formula; symmetry; case; functional; electronic DOS in a window of about ±0.2 eV centered on the Fermi energy [states/eV per atom]
Nb₂PtRu (110); P4/mmm, No. 123; slab thickness = 6.0 Å; r²SCAN; 0.970
HfO₄W; -; thin film exposing the (010) face, ~10 Å thick ({110} of the parent tetragonal lattice), outermost O replaced by Se; GGA-PBE; 0.649